Simulation summary

Task: estimate the TASK on r²SCAN geometries result for InGaZnO4:Ge (R3m, 11.1% substitution on the In site, [Ge] = 1.4×10²¹ cm⁻³) (crystalline, Ga and Zn in distinct layers, ordered neutral dopants, lattice constants fixed at pristine r2SCAN values, SOC neglected) (remark: not checked against measurements).
Answer: dopant scattering potential for electrons (rms matrix element times cell volume, between states 0.73 Å⁻¹ apart and 1.51 eV from the band edge) 22 eV Å³

Task: estimate the HSE06 on r²SCAN geometries result for InGaZnO4 (R3m) with Sr on 25% of the Zn sites (3.1×10²¹ cm⁻³) (crystal with Ga and Zn in separate layers, periodic array of neutral dopants, at the undoped r2SCAN lattice, no spin-orbit coupling) (remark: not checked against measurements).
Answer: dopant scattering potential for electrons (rms matrix element times cell volume, between states 1.12 Å⁻¹ apart and 2.69 eV from the band edge) 39 eV Å³